isolated graphene monolayer, one impact of a neutral 15 eV Ar atom, normal incidence, aimed 0.1 Å from the center of the widest gap in the top layer, impact parameters 1.32 and 1.36 Å to two top-layer C atoms, slab temperature 0 K, depth measured from the topmost host atom (negative above it)
functional: r2SCAN molecular dynamics
remark: one trajectory, not a mean
instantaneous slab kinetic energy (t = 105.2 fs): 7.45 eV

MFM capacitor at V = 0 (film: Pca21 Hf0.5Zr0.5O2 (001), both electrodes: IrO2 (100) with O termination), 8 cation planes thick, ordered alloy, rutile IrO2 strained to fit the film, abrupt single-domain model, polarization counted from cubic fluorite, with 1 O added for each outermost cation at its top interface, at the top electrode
functional: PBEsol on r2SCAN+rVV10 geometries
remark: the same calculation in r2SCAN+rVV10 missed its lab check; carriers spilled into the film in r2SCAN+rVV10, so barriers and fields reflect a pinned band edge, not the interface; includes any change in the interface's bonding
change in electron barrier height on polarisation reversal (pointing away from the electrode minus towards it): -1.15 eV

product complex (PC) for ZrF3I + HI → ZrF2I2 + HF (protolysis, gas phase), in the singlet electronic state
functional: PW6B95-D3(BJ)//ωB97X-D3(BJ)
remark: not checked against measurements
H_rel (298 K, separated reactants as zero): 3.9 kJ mol⁻¹

HfSi2 (hafnium disilicide) (No. 63), free-standing wire, 0.58 nm across and running along [001],, 6 atoms per unit cell, composition Hf2Si4
functional: DFT (r2SCAN)
remark: not checked against measurements
excess energy with respect to bulk at 0 K: 1.193 eV atom⁻¹
excess energy per unit nominal surface area at 0 K: 1.72 J/m2

Ni (nickel) (No. 225), tensile axis ∥ [111], all other σ_ij = 0
functional: DFT (PBEsol)
remark: past the first instability in PBEsol
minimum Ni–Ni distance at maximum stress among atoms that are neighbors in the unstrained crystal: 2.38 Å
longest Ni–Ni bond length at peak stress (bonds as defined in the unstrained crystal): 2.85 Å

near-interface V_P at the Al2O3/InP(001) interface, In-terminated, 1.9 Å into the InP from interface 2, the lower cation-terminated (001) face of InP against Al2O3, at a site bonded to 4 In
functional: hybrid DFT (HSE06)
remark: one site in one model; a metastable level; the defect moves or rebonds away from this site; includes a wider rearrangement of the stack; this method missed its lab check; includes rebonding
vertical CTL from q = +2 to q = +3 with respect to the InP VBM: 0.47 eV
E(q = +3, geometry of q = +2) − E(q = +3, relaxed geometry): 0.64 eV
mass-weighted structural difference between the equilibrium geometries in charge states +3 and +2: 5.0 amu^½ Å

alpha-quartz SiO2 (P3221), Sn on Si's site next to interstitial Cu, charge 0, spin 1/2, about C1 symmetry, nucleus: Sn with 4 O at 1.96 to 2.11 Å, part of the defect and with the most spin
functional: DD-PBE0 on HSE06 geometries
remark: this charge is never the stable one
N↑ − N↓ in the atom's Voronoi cell: 0.479 electrons

GaP (gallium phosphide), Zr incorporated on the Ga sublattice (Zr_Ga), total magnetic moment 1 μB for q = 0 and 2 μB for q = -1
functional: DD-r2SCAN
remark: such values missed their lab check
reorganisation energy λ for q = 0, starting at the q = -1 equilibrium geometry: 0.07 eV
Huang–Rhys S of the final charge state 0 after a vertical transition at the geometry of charge state -1: 3.0
effective harmonic phonon energy of the q = 0 potential energy curve in the 0/-1 configuration coordinate diagram: 20 meV
reorganisation energy λ for q = -1, starting at the q = 0 equilibrium geometry: 0.07 eV
Huang–Rhys S of the final charge state -1 after a vertical transition at the geometry of charge state 0: 2.9
effective harmonic phonon energy of the q = -1 potential energy curve in the 0/-1 configuration coordinate diagram: 21 meV

amorphous indium gallium zinc oxide with an atomic ratio of In:Ga:Zn = 1:1:2, Zn atom (with a share of the trapped electrons; neighbours O at 1.97, 2.01 and 2.49 Å; nearest metal Ga at 2.58 Å; 1.67 Å from the defect) at an O vacancy with one H 2.2 Å away (charge -1; as H on metal; the missing O was bonded to 2 Ga and 1 Zn; the metals nearest to the vacant site are Ga at 1.6 Å, Zn at 1.7 Å, Ga at 2.7 Å, Zn at 3.1 Å and Zn at 3.2 Å)
functional: HSE06 on r2SCAN geometries
remark: such values missed their lab check; a learned potential made the glass; metals trap two of the electrons, and in HSE06 such forms are almost never as stable as charge +1; includes a lasting rearrangement of the glass; the sign means little, as η is near 1
⁶⁷Zn C_Q: 29.8 MHz
asymmetry η_Q of the quadrupole coupling tensor: 0.96

a (101) superlattice of rutile TiO2 and ZrO2, 3 and 1 cation planes in turn, stress-free, space group P21/c, the ideal rutile cell's axes
functional: r2SCAN+rVV10
remark: not checked against measurements; the rutile cell can't hold a distortion that may lower it
a-axis lattice constant: 4.641 Å
unit-cell dimension b: 4.660 Å
cell length c: 3.033 Å
unit-cell volume per formula unit (V/Z): 32.80 Å³
greatest deviation of any interaxial angle from 90°: 0.2 deg

ZnO (hexagonal, P63mc) with 6.25% Pb occupancy on the Zn site (2.6×10²¹ cm⁻³), periodic neutral impurities, r2SCAN lattice of the undoped host, spin-orbit coupling neglected
functional: LAK on r2SCAN geometries
remark: not checked against measurements
theoretical undoped band-gap energy E_g0: 1.464 eV
energy separation of filled and empty bands in the doped crystal at the calculated k-points: 1.611 eV

In-Ga-O in the amorphous phase (In:Ga at. ratio 1:1), O atom (bonded to 1 In and 2 Ga at 1.83 to 2.10 Å), quenched, defect-free, sample ID 7
functional: r2SCAN with semicore states
remark: such values missed their lab check; a learned potential made the glass
¹⁷O NMR quadrupolar coupling parameter C_Q: 5.12 MHz

Si(110), with one H on each top Si atom, etch step (*Si)(*SiH)2Si• + Cl2(g) → (*Si)(*SiH)2SiCl + Cl(g) (the dangling bond taking Cl from Cl2), 1.25 nm² cell
functional: HSE06-D3(BJ)//r2SCAN+rVV10
remark: not checked against measurements; other bonds change too
desorption energy of the gas-phase product: 1.70 eV

clean GaAs(001) with α-type c(4×4) reconstruction, reaction InCl(g) → InCl* (adsorption of a growth species), A = 1.28 nm² per surface cell
functional: rev-vdW-DF2//r2SCAN+rVV10
remark: not checked against measurements; includes a rearrangement of the surface
adsorption energy (negative values indicate binding): -1.39 eV

acid–base equilibrium [Co(C5H7O2)(H2O)4]²⁺ ⇌ H⁺ + [Co(C5H7O2)(OH)(H2O)3]⁺ in aqueous medium, ligand, in any protonation state: acetylacetonate
functional: ωB97M-V/SMD//B3LYP-D4 with 12 explicit outer waters
remark: this method missed its lab check; the method's mean absolute error on like measurements is 1.6 log units
−log₁₀ K_a (T = 25 °C): 6.4
Δ_rG° at 25 °C: 36.6 kJ mol⁻¹

aqueous Si(OSiH3)F2-OSiH3 + H3PO4 reaction (Si–O cleavage, SiO2 cluster model), 2 additional explicit water molecules, 1 M etchant, associative mechanism
functional: ωB97M-V/C-PCM//B3LYP-D4
remark: this method missed its lab check; in ωB97M-V/SMD it lies below a neighboring minimum, so is no barrier from that side
Gibbs free energy of the first transition state (Si-O bond formation) relative to the separated reactants at 25 °C: 31.1 kJ mol⁻¹
Gibbs free energy change from the isolated reactants to the second transition state (hydrogen transfer) at 25 °C: 57.5 kJ mol⁻¹